With r²SCAN, we obtain for Mg₂(PO₄)Cl [Pna2₁] a peak electromechanical coupling k² of the shear thickness mode of 9.0 %, a highest transverse thin-film piezoelectric coefficient e31,f of 0.67 C/m² and a maximum piezoelectric energy-harvesting figure of merit (FOM) of 6.5 GPa.
Calculations on Ba4SbAsO [I4mm] with r²SCAN+rVV10 and r²SCAN yield a peak electromechanical coupling k² of the shear thickness mode of 0.6 %, a highest transverse thin-film piezoelectric coefficient e31,f of 0.20 C/m² and a maximum piezoelectric energy-harvesting figure of merit (FOM) of 0.28 GPa.
Calculations on SrLa₂Fe₂O₇ [I4mm] with r²SCAN+U and HSE06 yield a peak electromechanical coupling k² of the shear thickness mode of 1.4 %, a highest transverse thin-film piezoelectric coefficient e31,f of 0.99 C/m² and a maximum piezoelectric energy-harvesting figure of merit (FOM) of 3.3 GPa.
Calculations on MnInCr2O6 [P1] with r²SCAN+U and HSE06 yield a peak electromechanical coupling k² of the shear thickness mode of 4.4 %, a highest transverse thin-film piezoelectric coefficient e31,f of 0.89 C/m² and a maximum piezoelectric energy-harvesting figure of merit (FOM) of 7.5 GPa.
Calculations on Cd₄Te₃S [Pmn2₁] with r²SCAN+rVV10 and r²SCAN yield a peak electromechanical coupling k² of the shear thickness mode of 1.2 %, a highest transverse thin-film piezoelectric coefficient e31,f of 0.21 C/m² and a maximum piezoelectric energy-harvesting figure of merit (FOM) of 0.47 GPa.
Calculations on BiMg₂RhO₆ [R3] with r²SCAN yield a peak electromechanical coupling k² of the shear thickness mode of 0.3 %, a highest transverse thin-film piezoelectric coefficient e31,f of 0.34 C/m² and a maximum piezoelectric energy-harvesting figure of merit (FOM) of 0.74 GPa.
With r²SCAN, we obtain for Bi₂GeO₅ [Cm] a peak electromechanical coupling k² of the shear thickness mode of 45.4 %, a highest transverse thin-film piezoelectric coefficient e31,f of 3.10 C/m² and a maximum piezoelectric energy-harvesting figure of merit (FOM) of 27.4 GPa.
Calculations on Ag₂CdSnSeS₃ [Cm] with r²SCAN+rVV10 and r²SCAN yield a peak electromechanical coupling k² of the shear thickness mode of 6.4 %, a highest transverse thin-film piezoelectric coefficient e31,f of 0.41 C/m² and a maximum piezoelectric energy-harvesting figure of merit (FOM) of 1.8 GPa.
Calculations on Ga4GeSb2Se [I-42m] with r²SCAN+rVV10 and r²SCAN yield a peak electromechanical coupling k² of the shear thickness mode of 2.0 %, a highest transverse thin-film piezoelectric coefficient e31,f of 0.37 C/m² and a maximum piezoelectric energy-harvesting figure of merit (FOM) of 0.9 GPa.
Calculations on In₇Te₁₀ [R32] with r²SCAN+rVV10 and r²SCAN yield a peak electromechanical coupling k² of the shear thickness mode of 0.5 %, a highest transverse thin-film piezoelectric coefficient e31,f of 0.11 C/m² and a maximum piezoelectric energy-harvesting figure of merit (FOM) of 0.1 GPa.
With r²SCAN, we obtain for RuAsP [Pmn2₁] a peak electromechanical coupling k² of the shear thickness mode of 0.0 %, a highest transverse thin-film piezoelectric coefficient e31,f of 0.16 C/m² and a maximum piezoelectric energy-harvesting figure of merit (FOM) of 0.1 GPa.
Calculations on GaCrWO₆ [P4₂nm] with r²SCAN+U and HSE06 yield a peak electromechanical coupling k² of the shear thickness mode of 0.3 %, a highest transverse thin-film piezoelectric coefficient e31,f of 0.28 C/m² and a maximum piezoelectric energy-harvesting figure of merit (FOM) of 0.41 GPa.
With r²SCAN, we obtain for GaPO2S2 [C2] a peak electromechanical coupling k² of the shear thickness mode of 2.2 %, a highest transverse thin-film piezoelectric coefficient e31,f of 0.30 C/m² and a maximum piezoelectric energy-harvesting figure of merit (FOM) of 1.5 GPa.
With r²SCAN, we obtain for alpha-tellurium(IV) oxide [P4₁2₁2] a peak electromechanical coupling k² of the shear thickness mode of 0.7 %, a highest transverse thin-film piezoelectric coefficient e31,f of 0.29 C/m² and a maximum piezoelectric energy-harvesting figure of merit (FOM) of 0.5 GPa.
Calculations on La₂MgO₂Se₂ [P4̄m2] with r²SCAN yield a peak electromechanical coupling k² of the shear thickness mode of 1.8 %, a highest transverse thin-film piezoelectric coefficient e31,f of 0.33 C/m² and a maximum piezoelectric energy-harvesting figure of merit (FOM) of 0.73 GPa.
Calculations on WOCl4 [I4] with r²SCAN+rVV10 and r²SCAN yield a peak electromechanical coupling k² of the shear thickness mode of 4.9 %, a highest transverse thin-film piezoelectric coefficient e31,f of 0.26 C/m² and a maximum piezoelectric energy-harvesting figure of merit (FOM) of 1.2 GPa.
Calculations on BaGaAlO₄ [C2] with r²SCAN yield a peak electromechanical coupling k² of the shear thickness mode of 6.6 %, a highest transverse thin-film piezoelectric coefficient e31,f of 0.70 C/m² and a maximum piezoelectric energy-harvesting figure of merit (FOM) of 4.2 GPa.
With r²SCAN, we obtain for BeGeAsP [Cc] a peak electromechanical coupling k² of the shear thickness mode of 0.3 %, a highest transverse thin-film piezoelectric coefficient e31,f of 0.18 C/m² and a maximum piezoelectric energy-harvesting figure of merit (FOM) of 0.3 GPa.
With r²SCAN, we obtain for LuY3O6 [C2] a peak electromechanical coupling k² of the shear thickness mode of 0.0 %, a highest transverse thin-film piezoelectric coefficient e31,f of 0.04 C/m² and a maximum piezoelectric energy-harvesting figure of merit (FOM) of 0.02 GPa.
With r²SCAN, we obtain for Ag₄CdSi₂S₇ [Cc] a peak electromechanical coupling k² of the shear thickness mode of 8.5 %, a highest transverse thin-film piezoelectric coefficient e31,f of 0.48 C/m² and a maximum piezoelectric energy-harvesting figure of merit (FOM) of 2.7 GPa.
Calculations on HgZn₃Se₄ [Pmn2₁] with r²SCAN+rVV10 and r²SCAN yield a peak electromechanical coupling k² of the shear thickness mode of 0.7 %, a highest transverse thin-film piezoelectric coefficient e31,f of 0.22 C/m² and a maximum piezoelectric energy-harvesting figure of merit (FOM) of 0.45 GPa.
Calculations on RbCd(CO₃)F [P6̄c2] with r²SCAN yield a peak electromechanical coupling k² of the shear thickness mode of 0.0 %, a highest transverse thin-film piezoelectric coefficient e31,f of 0.03 C/m² and a maximum piezoelectric energy-harvesting figure of merit (FOM) of 0.01 GPa.
With r²SCAN and HSE06, we obtain for MnAl2Se2S2 [C2] a peak electromechanical coupling k² of the shear thickness mode of 1.1 %, a highest transverse thin-film piezoelectric coefficient e31,f of 0.25 C/m² and a maximum piezoelectric energy-harvesting figure of merit (FOM) of 0.95 GPa.
With r²SCAN, we obtain for Ba6Nb2O11 [P1] a peak electromechanical coupling k² of the shear thickness mode of 0.4 %, a highest transverse thin-film piezoelectric coefficient e31,f of 0.18 C/m² and a maximum piezoelectric energy-harvesting figure of merit (FOM) of 0.17 GPa.
With r²SCAN, we obtain for HgGa4As4S [R3m] a peak electromechanical coupling k² of the shear thickness mode of 0.3 %, a highest transverse thin-film piezoelectric coefficient e31,f of 0.13 C/m² and a maximum piezoelectric energy-harvesting figure of merit (FOM) of 0.1 GPa.
Calculations on In7IrVO8 [F-43m] with r²SCAN+U and HSE06 yield a peak electromechanical coupling k² of the shear thickness mode of 2.8 %, a highest transverse thin-film piezoelectric coefficient e31,f of 0.62 C/m² and a maximum piezoelectric energy-harvesting figure of merit (FOM) of 2.4 GPa.
With r²SCAN+U and HSE06, we obtain for InGeWO6 [P42nm] a peak electromechanical coupling k² of the shear thickness mode of 0.9 %, a highest transverse thin-film piezoelectric coefficient e31,f of 0.67 C/m² and a maximum piezoelectric energy-harvesting figure of merit (FOM) of 2.3 GPa.
Calculations on Hg₃ZnS₄ [P4̄3m] with r²SCAN+rVV10 and r²SCAN yield a peak electromechanical coupling k² of the shear thickness mode of 11.0 %, a highest transverse thin-film piezoelectric coefficient e31,f of 0.83 C/m² and a maximum piezoelectric energy-harvesting figure of merit (FOM) of 3.9 GPa.
With r²SCAN+U and HSE06, we obtain for Bi12FeO20 [I222] a peak electromechanical coupling k² of the shear thickness mode of 19.9 %, a highest transverse thin-film piezoelectric coefficient e31,f of 2.28 C/m² and a maximum piezoelectric energy-harvesting figure of merit (FOM) of 10.2 GPa.
Calculations on CaLaCrSnO₆ [Pc] with r²SCAN+U and HSE06 yield a peak electromechanical coupling k² of the shear thickness mode of 0.1 %, a highest transverse thin-film piezoelectric coefficient e31,f of 0.20 C/m² and a maximum piezoelectric energy-harvesting figure of merit (FOM) of 0.26 GPa.
Calculations on Nb₄Co₅As₅ [I4̄] with r²SCAN yield a peak electromechanical coupling k² of the shear thickness mode of 0.3 %, a highest transverse thin-film piezoelectric coefficient e31,f of 0.27 C/m² and a maximum piezoelectric energy-harvesting figure of merit (FOM) of 0.29 GPa.
Calculations on BaLaBiNiO6 [P1] with r²SCAN+U and HSE06 yield a peak electromechanical coupling k² of the shear thickness mode of 1.8 %, a highest transverse thin-film piezoelectric coefficient e31,f of 0.37 C/m² and a maximum piezoelectric energy-harvesting figure of merit (FOM) of 0.74 GPa.